ωB97X-D3(BJ) gives gaseous PhNO2⁻ (doublet, anion of: nitrobenzene) a Hirshfeld charge q(O) per atom of -0.37 e, a Hirshfeld charge on N of 0.07 e, a partial charge (Hirshfeld) of the C not bound to any H of -0.03 e, a minimum Hirshfeld charge on a single CH group of -0.09 e, a highest q_Hirshfeld among the CH groups of -0.05 e and a Hirshfeld Nα − Nβ for each O atom of 0.20.